LaIr₃Zn₂ (space group P6/mmm, no. 191), neutral vacancy on the iridium sublattice, 36-atom cell, from the pure elements | DFT-r2SCAN | energy of formation: 1.16 eV
MgGa12 (space group Im-3), neutral Ga-on-Mg antisite, 52-atom cell | DFT-r2SCAN | density of states within about 0.4 eV of the Fermi energy: 0.389 states/eV per atom
As₂Te₃ (space group P1̄, no. 2), bismuth on the tellurium site (6-fold site), 1 in 21 | PBEsol+D3(BJ) | calculated energy gap between occupied and unoccupied states: 0.000 eV
NiAs-type SnCu, arsenic on the copper site, 1 in 16 | r²SCAN+SOC (remark: doubtful: it includes the strain energy of another functional's geometry) | substitution energy E_sub: 0.85 eV
Sc3ZrN4 (space group Cmmm) | DFT (LDA) | density of states within about 0.4 eV of the Fermi energy: 0.161 states/eV per atom
CaLa₂Zn (space group P4mm, no. 99), (110) facet, 7.7 Å film | DFT-r2SCAN | workfunction: 2.82 eV
ScZr₅Ru₄ (space group P4/mmm, no. 123), hafnium on the zirconium site (site 3 of 3), 1 in 20 | DFT-PBEsol | substitution energy E_sub: -0.22 eV
Sr₃SiO₅ (space group P4/ncc, no. 130), iridium on the strontium site (6-fold site), 1 in 12 | DFT-HSE06 (remark: doubtful: differences from other cells or methods may come from unequal k-meshes, smearings or other settings) | maximum spin magnetic moment on a single atom: 0.655 μ_B
Ca₅Ag₄Zn, (101)-oriented film, about 7 Å thick ({510} on the underlying cubic axes), with Li for the outermost Ag | HISS+SOC | density of states within about 0.2 eV of the Fermi energy: 0.605 states/eV per atom
Pt₂Se₃Te (space group P2/m, no. 10), neutral vacancy on the selenium sublattice (site 3 of 3), 24-atom cell | r²SCAN+rVV10 | average displacement of first-nearest-neighbor atoms away from the defect site: 0.116 Å | maximum displacement of a host atom from its unrelaxed position: 0.233 Å
L12 TaRh₃, lead on the rhodium site, 1 in 24 | DFT-r2SCAN | density of states within about 0.4 eV of the Fermi energy: 0.534 states/eV per atom
FeCoSi, (010)-oriented film, about 7 Å thick, with Hf for the outermost Co | BEEF-vdW | density of states within about 0.2 eV of the Fermi energy: 0.815 states/eV per atom | spin polarization near E_F: -28.65 % | maximum spin magnetic moment on a single atom: 1.960 μ_B
Ti₄InN₂S (space group P6̄m2, no. 187), neutral vacancy on the titanium sublattice (site 2 of 2), 32-atom cell | DFT-HSE06 | density of states within about 0.4 eV of the Fermi energy: 0.363 states/eV per atom
SrCo₄O₈ (space group R3̄m, no. 166), neutral cobalt self-interstitial, 26-atom cell | AM05 | density of states within about 0.4 eV of the Fermi energy: 0.790 states/eV per atom | spin polarization near E_F: -34.54 % | net spin magnetization integrated over the cell: 4.744 μ_B | maximum spin magnetic moment on a single atom: 2.258 μ_B
KNaTaNbO₆ (space group Pmmm, no. 47) | RPA@r²SCAN (remark: doubtful: the cell and its end members may not have kept one structure) | mixing energy relative to KNaNb₂O₆ and KNaTa₂O₆ in the P4/mmm structure: 4.146 meV atom⁻¹
YIrPtSi2 (space group P4/nmm), (100) surface, 4.1 Å film | DFT-PBEsol | density of states within about 0.2 eV of the Fermi energy: 0.785 states/eV per atom